Calculated properties

MS2 gives Si2GeC in P-4m2 a density of states within about 0.4 eV of the Fermi level of 0.123 states/eV per atom. PBEsol predicts that InGaAl2O6 in Cm has a volume of 10.8 Å³/atom.